Task: estimate the ωB97X-D3(BJ) result for the reactant complex of the gas-phase abstraction Al(CH3CH(CH3)O)(CH3)2 + Br → Al(CH3CH(CH2)O)(CH3)2 + HBr (doublet).
Answer: C-H distance (bond that the reaction breaks) 1.10 Å, C-H Mayer bond order (bond that the reaction breaks) 0.97, Br-H distance (bond that the reaction forms) 3.51 Å and Br-H Mayer bond order (bond that the reaction forms) 0.00